Computed values

Pbam Ti9Se2(010) on Pm-3m KHgF3(100) was studied in r2SCAN+rVV10 (remark: this method failed a lab check: work of separation), where its ideal work of separation (W_sep) equals 3.71 J/m^2.
Cmcm Al2TiO5(010) on P63/mmc InSe(0001) was studied in r2SCAN+rVV10, where its ideal work of separation (W_sep) equals 0.283 J/m^2, its shortest nearest-neighbour distance across the interface equals 3.11 Å and its interfacial dipole energy equals -0.0392 eV.
GaGeTe(0001) [R-3m] deposited on CdS(10-10) [P63mc] was studied in r2SCAN+rVV10, where its ideal work of separation (W_sep) equals 0.338 J/m^2, its shortest nearest-neighbour distance across the interface equals 3.19 Å and its interfacial dipole energy equals -0.866 eV.
the KTaO3/BaTiO3 interface, strained to SrZr0.75Hf0.25O3 (001) was studied in a dielectric-dependent hybrid + SOC (remark: this method failed a lab check: barrier for electrons), where its Ec(BaTiO3) - Ec(KTaO3) equals -0.279 eV.
Sr3P2O8(01-15) [R-3m] with an Au(111) [Fm-3m] overlayer, fit 2 was studied in r2SCAN+rVV10 with HSE06 band edges (remark: this method failed a lab check: a barrier's change between two metals on one substrate), where its Schottky barrier to the conduction band equals 4.10 eV and its Schottky barrier to the valence band equals 3.43 eV.
Within r2SCAN+rVV10, Tl(0001) [P63/mmc] deposited on LaCuOSe(100) [P4/nmm] (remark: this method failed a lab check: work of separation) is found to have an ideal work of separation (W_sep) of 0.633 J/m^2.
Within r2SCAN+rVV10 with HSE06 band edges, C2/m Al2O3(100) on Cmc21 Al4CO4(010) is found to have an Ev(Al2O3) - Ev(Al4CO4) of -0.149 eV and an Ec(Al2O3) - Ec(Al4CO4) of 1.28 eV.
Within HSE06 with r2SCAN's spin-orbit shift, MoSeS on PtSeTe is found to have a calculated band gap Eg of PtSeTe of 1.13 eV and a calculated band gap Eg of MoSeS of 1.94 eV.